Ni(111)/N-terminated TaN(11−21) (ε-TaN structure) by r2SCAN+rVV10 => work of separation 3.18 J/m², work of adhesion (at most twice the metal's surface energy) 3.18 J/m², contact angle 73 degrees, spacing 1.06 Å
tetragonal BaO$_{2}$(110) with a tetragonal Bi$_{2}$O$_{2}$Se(112) overlayer by r2SCAN+rVV10 => work of separation 0.62 J/m², shortest distance across 2.44 Å, interface dipole 1.30 eV
rhombohedral GaF$_{3}$(01-12) with an orthorhombic LiB$_{3}$O$_{5}$(100) overlayer by r2SCAN+rVV10 => work of separation 1.08 J/m², shortest distance across 1.85 Å, interface dipole -2.74 eV
NiAl(110)/GeO$_{2}$(110) (rutile structure) by r2SCAN+rVV10 (remark: this method failed its lab check) => work of separation 1.43 J/m², work of adhesion (at most twice the metal's surface energy) 1.43 J/m², contact angle 107 degrees